Task: estimate the OFR2 result for a neutral Cd vacancy (site 2 of 2) in Mg2Cd2Zn3O7 (R3m) (42-atom cell) (remark: doubtful: the moment doesn't fit the electron count, so bands are partly filled on this k-mesh).
Answer: total spin moment ms of the cell 1.786 Bohr magnetons and largest local magnetic moment (spin contribution) 0.400 Bohr magnetons

Q: What does PBEsol give for substitutional Se on the Fe site (Se_Fe) in LiLa2FeO6 (#148) (1 of 4 replaced) (remark: not the ground state)?
A: The total spin moment ms of the cell is 8 Bohr magnetons and the largest local magnetic moment (spin contribution) is 2.040 Bohr magnetons.